Calculated properties

r2SCAN meta-GGA predicts that rhombohedral ordered LiTa₀.₅Nb₀.₅O₃ [No. 146] (remark: doubtful: it includes the strain energy of another functional's geometry) has a ΔH_mix relative to LiNbO₃ (R-3) and LiTaO₃ (R-3) of 0.986 meV atom⁻¹.